Calculated properties

- Ga2STe2 (space group C2/m), +2.4% shear strain between [001] and [010]: rev-vdW-DF2 electron band mass 0.28 m0
- C2H6IN (space group Pbca): rVV10 electron band mass 2.62 m0
- C2H8N4O3 (space group P21/c), at 1.5 GPa: r²SCAN+D3(BJ) (remark: doubtful) electron band mass 2.22 m0
- Ruddlesden-Popper Ba2ZrO4 (space group I4/mmm), +3% shear strain between [001] and [100]: vdW-DF2 (remark: doubtful) electron band mass 0.61 m0
- C14H8Se2 (space group P21/c), on the lattice of C14H8S2: DFT (LDA) electron band mass 1.93 m0
- Mg5CdS2Se4 (space group P1): DFT-PBEsol electron band mass 0.19 m0
- Se2S (space group P21), -3.6% biaxial strain in the (001) plane: HSE06+D3 (remark: doubtful) electron band mass 0.52 m0
- C7H4Cl2O (space group P21), +3% biaxial strain in the (001) plane: HISS (remark: doubtful: the result may have an error that comes from the set-up or the analysis) electron band mass 4.16 m0
- Y4Ag4Se3STe4 (space group Pm), +5.4% shear strain between [001] and [010]: hybrid DFT (HSE06) (remark: doubtful) electron band mass 0.55 m0
- B6P5As (space group Cm), +3.38% shear strain between [001] and [010]: BEEF-vdW electron band mass 0.33 m0
- Ge2O3 (space group R-3): rev-vdW-DF2 electron band mass 1.34 m0
- Sc2S2Te (space group Immm), +3% biaxial strain in the (001) plane: DFT (r2SCAN) electron band mass 0.73 m0
- C12H12Cl4N2Ni (space group P-1): rev-vdW-DF2 electron band mass 1.04 m0
- C26H12S8 (space group P-1), at 2 GPa: rVV10 (remark: doubtful) electron band mass 1.85 m0
- davemaoite (calcium metasilicate) (space group Pm-3m), -1.5% biaxial strain in the (001) plane: DFT (LDA) electron band mass 0.41 m0
- Sb4S2TeSeCl4 (space group Cm): DFT (LDA) electron band mass 0.51 m0